First-principles data

We ran GGA-PBE on U2Pt3Si in P63/mmc and found that its heat of formation is -0.72 eV/atom.
When HfO₆S₂ in No. 14 is calculated with r²SCAN, the heat of formation is -2.04 eV/atom.
When CdGaBO4 in I-4 is calculated with r²SCAN, the heat of formation is -1.93 eV/atom.
When B₂Si₂U in No. 139 is calculated with r²SCAN, the heat of formation is 0.07 eV/atom.
When CrHfN₂ in No. 141 is calculated with r²SCAN, the heat of formation is -1.35 eV/atom.
When CNbTa in No. 156 is calculated with rev-vdW-DF2, the heat of formation is -0.59 eV/atom.
We ran r²SCAN on GaInSc₂ in No. 225 and found that its heat of formation is -0.53 eV/atom.
We ran r²SCAN+rVV10 on HgIn2SiTe4 in I-42m and found that its heat of formation is -0.16 eV/atom.